DFT results

Within r2SCAN's harmonic phonons, CaSeO3 (space group P21/c) is found to have a band-gap ZPR (fixed lattice, r2SCAN phonons) of -680 meV and an electron–phonon band gap shift at 300 K from r2SCAN phonons, excluding thermal expansion of -912 meV. Within r2SCAN's harmonic phonons, BBaFO3Zn (space group P-6) is found to have a band-gap ZPR (fixed lattice, r2SCAN phonons) of -559 meV and an electron–phonon band gap shift at 300 K from r2SCAN phonons, excluding thermal expansion of -804 meV.